zinc-blende GaP (F-43m, cubic), P vacancy defect paired with Cd on the Ga site, defect charge of +2 by DFT (r2SCAN) => average Bader charge of 3 P atoms 3.0 Å from the defect center -0.79 e, average Bader charge of 3 Ga atoms 3.5 Å from the defect center 0.73 e, average Bader charge of 3 P atoms 4.1 Å from the defect center -0.78 e, average Bader charge of 3 Ga atoms 4.8 Å from the defect center 0.80 e, average Bader charge of 3 P atoms 5.0 Å from the defect center -0.79 e